| formula | space group | system | method | remark | surface energy γ [J/m^2] |
|---|---|---|---|---|---|
| NiBaO2 | Cmcm | (010) surface plane, ISPIN = 1 | r2SCAN+rVV10 | - | 0.71 |
| CuSiAsS | R3m | (0001) surface plane | r2SCAN | may be polar | 0.45 |